Calculated properties

r²SCAN+rVV10 gives a surface O atom (bonded to H and 3 Zn; level with the adsorbate-free surface's top heavy atom) beside reacted hexafluoroacetylacetone (enol) (split into C5HF6O2 (on Zn) and H (on O)) on bare (10-10) facet of hexagonal wurtzite ZnO (coverage 0.75 × 10¹⁴ cm⁻²) (remark: other products may be lower) a bonded O–H distance of 0.97 angstrom, a minimum bond distance r_min(O–Zn) of 2.04 angstrom and a longest O–Zn bond length of 2.06 angstrom.

r²SCAN+rVV10 gives an O atom (in C5H10O2; bonded to H and C; donating an H bond to O) of reacted tBuCOOH (turned into C6H13O2 (with CH3 from the slab, on Si)) on a-SiO2 capped with 2.1 trimethylsiloxy and 2.1 OH groups per nm² (coverage 0.69 × 10¹⁴ cm⁻²) (remark: one small patch, and a learned potential made the glass; the surface is metastable, as it has a lower form; other products may be lower) a bonded O–H distance of 0.97 angstrom, a bonded O–C distance of 1.41 angstrom, a H···O distance as donor D in D–H···O of 1.92 angstrom and a vertical distance above the highest heavy atom of the adsorbate-free surface of -0.4 angstrom.

r²SCAN+rVV10 predicts that an O atom (in OH; bonded to H, and to In of the surface) of the adsorbed product of the step H2O → OH* + H* (H2O dissociates at a bond to H) on bare InP(110) surface (coverage 0.68 × 10¹⁴ cm⁻²) (remark: the product may have lower forms) has a bonded O–H distance of 0.96 angstrom, an O–In bond length to the surface of 2.01 angstrom and a vertical distance above the highest heavy atom of the adsorbate-free surface of 1.5 angstrom.

r²SCAN+rVV10 gives a surface O atom (bonded to H and Al, and to Ta of the adsorbate; donating an H bond to O; 0.6 Å below the adsorbate-free surface's top heavy atom) beside intact adsorbed Ta(NMe2)5 on amorphous Al2O3 with a surface OH density of 7.2 nm⁻² (coverage 0.45 × 10¹⁴ cm⁻²) (remark: one small patch, and a learned potential made the glass; the surface is metastable, as it has a lower form; partly dissociated, with a bond stretched by over 18%; at best metastable, as a reacted form is lower; a bond of the surface opens) a bonded O–H distance of 0.97 angstrom, a bonded O–Al distance of 1.86 angstrom, an O–Ta bond length to the adsorbate of 2.10 angstrom and a H···O distance as donor D in D–H···O of 1.90 angstrom.

r²SCAN+rVV10 predicts that a surface O atom (bonded to H and 3 In; 0.8 Å below the adsorbate-free surface's top heavy atom) beside reacted acetic acid (split into C2H3O2 (on In) and H (on O)) on hydroxylated bixbyite In2O3(111), with 3.4 bridging OH per nm² (coverage 0.56 per nm²) (remark: other products may be lower) has a bonded O–H distance of 0.97 angstrom, a minimum bond distance r_min(O–In) of 2.25 angstrom and a longest O–In bond length of 2.31 angstrom.

r²SCAN+rVV10 predicts that a surface O atom (bonded to H and 2 La, and to Ti of the adsorbate; 0.1 Å above the adsorbate-free surface's top heavy atom) beside the adsorbed product of the step O-H* + Ti(NMe2)4 → O-Ti(NMe2)3* + HNMe2 on hydroxylated (0001) surface of hexagonal La2O3 with 10.0 OH groups per nm² (coverage 0.83 × 10¹⁴ cm⁻²) (remark: one of several forms of this termination; the surface is metastable, as it has a lower form; the product may have lower forms) has a bonded O–H distance of 0.96 angstrom, a minimum bond distance r_min(O–La) of 2.52 angstrom, a longest O–La bond length of 2.65 angstrom and an O–Ti bond length to the adsorbate of 2.12 angstrom.

r²SCAN+rVV10 predicts that an O atom (bonded to H and C) of intact adsorbed acetic acid on bare Si(111), with adatoms and rest atoms (2×2) (coverage 0.65 per nm²) (remark: the real surface's full reconstruction is left out; at best metastable, as a reacted form is lower; a bond of the surface opens) has a bonded O–H distance of 0.97 angstrom, a bonded O–C distance of 1.41 angstrom and a vertical distance above the highest heavy atom of the adsorbate-free surface of 1.1 angstrom.

r²SCAN+rVV10 predicts that a surface O atom (bonded to H and Hf, and to Ir of the adsorbate; 0.1 Å above the adsorbate-free surface's top heavy atom) beside the adsorbed product of the step O-H* + Ir(acac)3 → O-Ir(acac)2* + Hacac on hydroxylated monoclinic HfO2(-111), with 2.3 terminal OH and 2.3 bridging OH per nm² (coverage 0.76 per nm²) (remark: the product may have lower forms) has a bonded O–H distance of 0.97 angstrom, a bonded O–Hf distance of 2.14 angstrom and an O–Ir bond length to the adsorbate of 2.09 angstrom.